DFT results

[r²SCAN] In at the fcc Cu Σ27(115)[1-10] symmetric tilt grain boundary, solute swapped for a Cu atom 0.3 Å from the plane of the boundary, one per 1.00 nm² of boundary area (remark: this method missed its lab check): energy change on moving the solute from a substitutional site in bulk Cu to the segregation site = -0.10 eV